Simulation summary

We ran HSE06 on r2SCAN geometries on Ga_Ge at the 90° Shockley partial in cubic germanium (Fd$\bar{3}$m, cubic) (Burgers vector 1/6⟨112⟩, line along ⟨110⟩, glide plane (111), core structure: glide set, with the single-period reconstruction, one defect per 16.1 Å of line) (remark: not checked against measurements; an electronic state is unsure) and found that its thermodynamically stable defect charge state at the core, midgap Fermi level is -1 e and its most stable charge state in the bulk with the Fermi level at mid-gap is -1 e. We ran DFT-r2SCAN on an Zn atom inserted into amorphous Ta$_3$N$_5$ (E$_F$ − E$_{VBM}$ = E$_g$/2) (remark: not checked against measurements; a learned potential made the glass) and found that its preferred charge state is 2 e. We ran HSE06 on r2SCAN geometries on interstitial B at the C core of the basal 30° Shockley partial in SiC (P63mc) (4H polytype, Burgers vector 1/3⟨1-100⟩, line along ⟨11-20⟩, glide plane (0001), core structure: glide set, with its core atoms paired along the line, one defect per 12.3 Å of line) (remark: not checked against measurements) and found that its thermodynamically stable defect charge state at the core, midgap Fermi level is 1 e, its most stable charge state in the bulk with the Fermi level at mid-gap is 1 e, its ε(+1/-1) − E$_{VBM}$,bulk at the core is 2.10 eV, its charge transition level ε(+3/+2) in the bulk, relative to the VBM is 1.02 eV, its charge transition level ε(+2/+1) in the bulk, relative to the VBM is 1.48 eV and its charge transition level ε(+1/-1) in the bulk, relative to the VBM is 2.61 eV. When substitutional Ti on the Ga site at the As-core 30° Shockley partial in cubic gallium arsenide (F$\bar{4}$3m, cubic) (Burgers vector 1/6⟨112⟩, line along ⟨110⟩, glide plane (111), core structure: glide set, with its core atoms paired along the line, one defect per 16.0 Å of line) is calculated with HSE06 on r2SCAN geometries (remark: not checked against measurements), the thermodynamically stable defect charge state at the core, midgap Fermi level is -2 e, the most stable charge state in the bulk with the Fermi level at mid-gap is 0.00 e, the charge transition level ε(+1/0) in the bulk, relative to the VBM is 0.29 eV and the charge transition level ε(0/-1) in the bulk, relative to the VBM is 1.17 eV. When amorphous SiO$_2$ with one OH group to six Si, containing one interstitial Ge atom (E$_F$ − E$_{VBM}$ = E$_g$/2) is calculated with DFT-r2SCAN (remark: not checked against measurements; the glass is a bond-switching model; no lower charge was tried), the preferred charge state is 0.00 e. When an extra Zn atom in hydrogenated amorphous silicon, with 10% H (Fermi level at mid-gap) is calculated with DD-PBE0 on r2SCAN geometries (remark: not checked against measurements; a learned potential made the glass; no lower charge was tried), the preferred charge state is 0.00 e. When an Ni atom inserted into amorphous La$_2$O$_3$ (E$_F$ − E$_{VBM}$ = E$_g$/2) is calculated with PBEsol on r2SCAN geometries (remark: not checked against measurements; a learned potential made the glass), the preferred charge state is 1 e. When an Ga atom inserted into amorphous ZrO$_2$ (E$_F$ − E$_{VBM}$ = E$_g$/2) is calculated with DFT-r2SCAN (remark: not checked against measurements; a learned potential made the glass), the preferred charge state is 3 e. We ran HSE06 on r2SCAN geometries on an W atom inserted into amorphous HfAl$_2$O$_5$ (E$_F$ − E$_{VBM}$ = E$_g$/2) (remark: not checked against measurements; a learned potential made the glass; a higher charge may be more stable) and found that its preferred charge state is 4 e. We ran DD-PBE0 on r2SCAN geometries on an Co atom inserted into amorphous Ge$_2$As$_3$Se$_5$ (E$_F$ − E$_{VBM}$ = E$_g$/2) (remark: not checked against measurements; a learned potential made the glass; the guest binds to a flaw of the glass in some cells) and found that its preferred charge state is 1 e. We ran HSE06 on r2SCAN geometries on an Mg atom inserted into amorphous Nb$_2$O$_5$ (E$_F$ − E$_{VBM}$ = E$_g$/2) (remark: not checked against measurements; a learned potential made the glass) and found that its preferred charge state is 2 e. We ran DD-PBE0 on r2SCAN geometries on an extra La atom in amorphous ZrSiO4 (Fermi level at mid-gap) (remark: not checked against measurements; a learned potential made the glass) and found that its preferred charge state is 3 e. We ran HSE06 on r2SCAN geometries on an extra Au atom in amorphous HfSiO4 (Fermi level at mid-gap) (remark: not checked against measurements; a learned potential made the glass) and found that its preferred charge state is 1 e. When Zn on Ga's site at the threading mixed (a+c) dislocation in GaN (P63mc) (Burgers vector 1/3⟨11-23⟩, line along [0001], glide plane (1-100), lowest core structure found, one defect per 10.4 Å of line) is calculated with HSE06 on r2SCAN geometries (remark: not checked against measurements), the thermodynamically stable defect charge state at the core, midgap Fermi level is -1 e, the most stable charge state in the bulk with the Fermi level at mid-gap is -1 e, the ε(+1/0) − E$_{VBM}$,bulk at the core is 1.26 eV, the ε(0/-1) − E$_{VBM}$,bulk at the core is 1.33 eV and the charge transition level ε(0/-1) in the bulk, relative to the VBM is 0.27 eV. We ran HSE06 on r2SCAN geometries on Ti on B's site at the perfect screw dislocation in BN (F-43m) (Burgers vector 1/2⟨110⟩, line along ⟨110⟩, lowest core structure found, one defect per 10.2 Å of line) (remark: not checked against measurements) and found that its thermodynamically stable defect charge state at the core, midgap Fermi level is 1 e, its most stable charge state in the bulk with the Fermi level at mid-gap is 1 e, its ε(+1/0) − E$_{VBM}$,bulk at the core is 2.94 eV, its charge transition level ε(+1/0) in the bulk, relative to the VBM is 3.24 eV and its charge transition level ε(0/-1) in the bulk, relative to the VBM is 5.45 eV. When an Zn atom inserted into amorphous Nb$_2$O$_5$ (E$_F$ − E$_{VBM}$ = E$_g$/2) is calculated with DFT-r2SCAN (remark: not checked against measurements; a learned potential made the glass), the preferred charge state is 2 e.